Simulation summary

compound; symmetry; functional; result
Ca2NF (calcium nitride fluoride); R-3m; r2SCAN; "ρ 3.054 g/cm3; mean nearest-neighbour (NN) spacing 2.441 Å; a 3.529 Å; cell parameter along the c axis 17.12 Å; average distance from the Ca site to its 6 nearest neighbors 2.491 Å"
Ir4Sb3AsTe4; Cm; r2SCAN; "polycrystalline P-wave velocity 4.720 km s⁻¹; transverse acoustic velocity vT in polycrystalline form 2.726 km s⁻¹; Debye temperature from elastic constants 318.7 K"